DFT results

- bare C54-TiSi2(001), C atom (in C2H6AlCl; bonded to 3 H and Al, and to Ti of the surface; one of 2 alike) of reacted AlMe2Cl (inserted into a surface bond), coverage 0.64 per nm²: RPBE ΔSCF on r²SCAN+rVV10 geometries (remark: not checked against measurements; the thin slab distorts; the surface is metastable, as it has a lower form; other products may be lower) core-level C 1s binding-energy shift (relative to C bonded to 3 H and Al in gaseous AlMe2Cl, after adding the adsorbate-free surface's work function) -2.20 eV
- the Al adatom on Al/Ru-terminated CsCl-type RuAl(211), ideal cut: DFT (PBEsol) (remark: not checked against measurements; this ideal face wouldn't be stable in equilibrium; uses lower magnetic states in which it wasn't relaxed) effective formation energy (against the bulk, stoichiometric crystal at 300 °C) -0.47 eV